Simulation summary

r2SCAN ΔSCF on r2SCAN+rVV10 geometries run on amorphous SiO2 with 4.1 F atoms/nm², N atom (bonded to 2 C, and to Si of the surface) of intact adsorbed imidazole, θ = 0.69 nm⁻² (remark: not checked against measurements; one small patch, and a learned potential made the glass; the surface is metastable, as it has a lower form) finished: core-level N 1s binding-energy shift (relative to N bonded to 2 C in gaseous imidazole) = 2.37 eV, initial-state part of the N 1s shift (relative to N bonded to 2 C in gaseous imidazole) = 3.47 eV, final-state (screening) part of the N 1s shift (relative to N bonded to 2 C in gaseous imidazole) = -1.10 eV